Ga<sub>5</sub>AlSb<sub>6</sub> (Cm) by PET-MAD-S 1.6 (machine-learned potential) -> bulk modulus B 49 GPa
PbSiGe<sub>18</sub> (Pm) by PET-MAD-S 1.6 (machine-learned potential) -> bulk modulus B 59 GPa
cubic SnTe by vdW-DF -> bulk modulus B 35 GPa [measured: bulk modulus 43.3 GPa (cubic, single crystal, 250 K, from single-crystal elastic constants)]
KRbSn<sub>2</sub>O<sub>3</sub> (R-3m) by GGA-PBE -> bulk modulus B 24 GPa